r2SCAN+rVV10 run on (111)-oriented polar orthorhombic Hf0.5Zr0.5O2 (space group Pca2_1) between short-circuited (0001)-oriented ruthenium electrodes, 6 cation planes thick, ordered alloy, hcp Ru strained to fit the film, abrupt single-domain model, polarization counted from cubic fluorite, with Sn in place of all the outermost cations at its top interface, polarized toward the top interface, at the interface that the polarization points toward (remark: not checked against measurements) finished: distance from the film's outermost cations to the electrode's first plane = 2.74 Å, buckling of the electrode's first plane = 0.21 Å, Bader charge of the nearer half of the electrode = 2.47 e/nm², mean Bader charge of the film's outermost O = -1.16 e, greatest height of the film's O beyond its outermost cations = 1.51 Å
r2SCAN+rVV10 run on MFM capacitor at 0 V (ferroelectric: Pca21 Hf0.5Zr0.5O2 (111), both electrodes: Rh (111)), 6 cation planes thick, ordered alloy, fcc Rh strained to fit the film, abrupt single-domain model, polarization counted from cubic fluorite, with 1/2 O removed and 1/2 F added for each outermost cation at its top interface, polarized away from the top interface, at the interface that the polarization points toward (remark: not checked against measurements) finished: distance from the film's outermost cations to the electrode's first plane = 2.73 Å, buckling of the electrode's first plane = 0.17 Å, Bader charge of the nearer half of the electrode = -1.21 e/nm², mean Bader charge of the film's outermost O = -1.25 e, greatest height of the film's O beyond its outermost cations = 0.77 Å